Simulation summary

Q: What does B2GP-PLYP-D3(BJ)//ωB97X-D3(BJ) give for the electron-induced loss of a singly charged fluorine cation from gas-phase HfF4(C2H4) leaving neutral HfF3(C2H4) and 2 free electrons (remark: not checked against measurements)?
A: The 0 K thermochemical limit for the reaction is 23.50 eV.

Q: What does PBE0-D3(BJ)//ωB97X-D3(BJ) give for the Zr(O)H⁻ + H dissociation channel of electron attachment to an isolated Zr(O)H2 molecule (remark: not checked against measurements)?
A: The 0 K thermochemical limit for the reaction is 1.70 eV.

Task: estimate the r²SCAN-D4//ωB97X-D3(BJ) result for the gas-phase dissociative ionization e⁻ + Ga(EtCp) → Ga⁺ + EtCp + 2 e⁻ (remark: not checked against measurements).
Answer: 0 K thermochemical limit for the reaction 9.64 eV

Q: What does CCSD(T)//ωB97X-D3(BJ) give for the gas-phase ion-pair formation e⁻ + SiH3(nBu) → SiH2(nBu)⁺ + H⁻ + e⁻ (remark: not checked against measurements)?
A: The 0 K thermochemical limit for the reaction is 9.90 eV.